Formula  Method  Remark  Result
O vacancy in amorphous In-Ga-Sn-Zn oxide (In:Ga:Sn:Zn = 2:1:1:2)  DD-PBE0  a learned potential made the glass; not checked against measurements; some of its traps are shallow in r2SCAN, and may ionise in a larger cell  site-to-site variation (standard deviation) of the +2/0 defect level 0.36 eV; standard deviation among sites of the charge-state transition level (+2/0), after any energetically downhill hop in either charge state 0.30 eV; site-to-site standard deviation of the ε(+2/0) charge-transition level, both charge states at the same site 0.40 eV
O vacancy binding two H atoms in amorphous Ga-Zn-O (Ga:Zn = 1:5)  DD-PBE0  a learned potential made the glass; not checked against measurements  site-to-site variation (standard deviation) of the +2/0 defect level 0.33 eV; standard deviation among sites of the charge-state transition level (+2/0), after any energetically downhill hop in either charge state 0.32 eV